Computed values

We ran rev-vdW-DF2 on a 2D form of Pb$_2$SeTe and found that its ionisation energy is 4.60 eV. We ran r²SCAN on a sheet of GeSb2S4 (-1% biaxial strain in its plane) (remark: doubtful) and found that its ionisation energy is 5.02 eV. We ran revPBE+D3(BJ) on a sheet of SbInSe2Te (remark: doubtful) and found that its ionisation energy is 4.84 eV. When a sheet of As2Se3 (on the lattice of Sb2Se3) is calculated with PBE, the ionisation energy is 5.48 eV. When a sheet of WMoSe4 is calculated with vdW-DF-C09, the ionisation energy is 5.50 eV. When a 2D form of GeSb$_2$Se$_2$Te$_2$ (+2.25% uniaxial strain along a shortest lattice vector, other dimensions held) is calculated with HSE06 (remark: doubtful: the step to a band edge, which was taken from another method's bands, may not hold here), the ionisation energy is 5.98 eV. We ran LDA on a sheet of HgGeBr5Cl (remark: doubtful) and found that its ionisation energy is 7.03 eV. We ran PBE on a 2D form of Sc$_2$SeTe$_2$ and found that its ionisation energy is 5.29 eV. When a sheet of BiSb3Se6 is calculated with PBE0@PBE, the ionisation energy is 6.22 eV. When a 2D form of SnSb$_2$Te$_4$ (+3% biaxial strain in its plane) is calculated with PBE, the ionisation energy is 5.15 eV. When a 2D form of GeSb$_2$Se$_4$ is calculated with LDA (remark: doubtful), the ionisation energy is 5.84 eV. When a sheet of BiInSe2Te (-0.5% biaxial strain in its plane) is calculated with revPBE+D3 (remark: doubtful: the k-points may have missed a band edge, or a crossing of bands), the ionisation energy is 5.65 eV. When a 2D form of ScTeCl (on the lattice of GaTeCl) is calculated with r2SCAN+rVV10, the ionisation energy is 7.43 eV. When a sheet of AlS (on the lattice of GaS) is calculated with HSE06@PBE, the ionisation energy is 6.58 eV. We ran HSE06@PBE on a 2D form of W$_2$SSe$_3$ (+1% uniaxial strain in its plane, at right angles to a shortest lattice vector) (remark: doubtful) and found that its ionisation energy is 5.28 eV. When a 2D form of In$_2$S$_3$ (indium(III) sulfide) is calculated with PBE, the ionisation energy is 6.87 eV. When a sheet of WSe2 is calculated with r²SCAN, the ionisation energy is 5.34 eV. When a 2D form of Bi$_5$SbTe$_9$ (+1% biaxial strain in its plane) is calculated with HSEsol, the ionisation energy is 5.69 eV. When a two-dimensional (2D) nanosheet of ordered Cd0.5Mg0.5Cl2 (biaxially strained in plane by +1.6%) is calculated with PBE+D3(BJ), the ionisation energy is 7.97 eV. We ran HSE06@PBE on a sheet of Hf2N2IBr (remark: doubtful) and found that its ionisation energy is 5.91 eV. We ran r2SCAN+rVV10 on a 2D form of GeSe (germanium monoselenide) (+2.25% biaxial strain in its plane) and found that its ionisation energy is 5.11 eV. When a 2D form of CrCl$_3$ (chromium trichloride) is calculated with LDA, the ionisation energy is 6.48 eV. We ran PBE on a 2D form of MoSeTe (-1.5% uniaxial strain along a shortest lattice vector) (remark: doubtful) and found that its ionisation energy is 4.76 eV. We ran rSCAN on a 2D form of SnGeSeTe (-0.8% uniaxial strain in its plane, at right angles to a shortest lattice vector) (remark: doubtful) and found that its ionisation energy is 4.00 eV.